Crystal; Symmetry; Case; Theory; Result
GdSc2ZnN; P4/mmm, no. 123; pressurized to 5 GPa; PBEsol+SOC; "density of states within about 0.2 eV of the Fermi energy 0.763 states/eV per atom; largest local magnetic moment (spin contribution) 6.821 μB; max. abs. orbital moment on a single atom 0.015 μB"
Ni5Pd; P4/mmm, no. 123; spin-restricted; MS-B86bl; density of states within about 0.2 eV of the Fermi energy 2.293 states/eV per atom